Ru7Ga3 (space group C2/m)
functional: DFT-LDA
density of states within about 0.2 eV of the Fermi level: 0.843 states/eV per atom

orthorhombic Zr-Ga compound Zr3Ga5 (space group Pmmm, no. 47)
functional: DFT (PBEsol)
density of states within about 0.2 eV of the Fermi level: 0.497 states/eV per atom

Lu2Pd5PtSi (space group Cm)
functional: OFR2
density of states within about 0.2 eV of the Fermi level: 0.287 states/eV per atom

rhombohedral Ti-Co-Al compound Ti2CoAl2 (space group R3m, no. 160)
functional: r2SCAN meta-GGA
density of states within about 0.2 eV of the Fermi level: 0.756 states/eV per atom
spin polarisation near the Fermi level: -6.08 %
largest spin moment on one atom: 1.068 μB

Ba2IrPtSe6 (space group Fm-3m), at 6 GPa
functional: DFT (PBEsol)
density of states within about 0.2 eV of the Fermi level: 0.984 states/eV per atom

cubic indium aluminum sulfide InAlS3 (space group Pm-3m, no. 221)
functional: HSE06 hybrid DFT
remark: doubtful
density of states within about 0.2 eV of the Fermi level: 0.534 states/eV per atom

SnGe3Pb6 (space group I-4m2), -1.5% biaxial strain in the (001) plane
functional: BLYP
density of states within about 0.2 eV of the Fermi level: 0.190 states/eV per atom

rhombohedral Pt-Co-Cu-Al compound PtCo2CuAl4 (space group R-3m, no. 166), cell parameters taken from NiCo2CuAl4
functional: BLYP
density of states within about 0.2 eV of the Fermi level: 0.305 states/eV per atom

rhombohedral Al1 B1 Ga3 Sb5 (space group R3m, no. 160), (0001) plane strained biaxially by +1%
functional: DFT-LDA
density of states within about 0.2 eV of the Fermi level: 0.039 states/eV per atom

Hf4N3 (space group C2/m), -1% biaxial strain in the (001) plane
functional: r2SCAN meta-GGA
density of states within about 0.2 eV of the Fermi level: 0.341 states/eV per atom
energy relative to the unstrained cell: 3.581 meV/atom
mean in-plane stress, positive in tension: -4.324 GPa

trigonal Pd-Co-Pt-Sn compound PdCo2PtSn2 (space group P3m1, no. 156)
functional: HLE17
density of states within about 0.2 eV of the Fermi level: 0.498 states/eV per atom
spin polarisation near the Fermi level: -41.20 %
largest spin moment on one atom: 1.718 μB

Sr2Fe2OSe2F2 (space group I4/mmm), spins alternating (101) planes
functional: DFT-LDA
density of states within about 0.2 eV of the Fermi level: 0.831 states/eV per atom
largest spin moment on one atom: 2.933 μB